{"compound": "NH₃ adsorbed on Rh(100)", "system": "surface cell area 1.16 nm²", "method": "rev-vdW-DF2", "work function (0.9 per nm²) [eV]": 4.55, "mean Bader charge per adsorbate (0.9 per nm²) [e]": 0.18, "work function (3.4 per nm²) [eV]": 2.92, "mean Bader charge per adsorbate (3.4 per nm²) [e]": 0.12, "work function (5.2 per nm²) [eV]": 2.47, "mean Bader charge per adsorbate (5.2 per nm²) [e]": 0.06}